Computed values

r2SCAN+rVV10 predicts that a surface Ru atom (bonded to 6 Al and 4 Ru, and to C and O of the adsorbate; 0.2 Å above the adsorbate-free surface's top heavy atom) beside intact adsorbed CO2 on clean RuAl(110) (coverage 1.00 per nm²) has a distance from Ru to its nearest bonded Al neighbour of 2.61 angstrom, a max. Ru-Al bond distance of 2.73 angstrom, a minimum Ru–Ru bond length of 2.97 angstrom, a d_max(Ru–Ru) of 3.10 angstrom, a Ru(surface)-C(adsorbate) bond distance of 2.03 angstrom and a Ru(surface)-O(adsorbate) bond distance of 2.30 angstrom.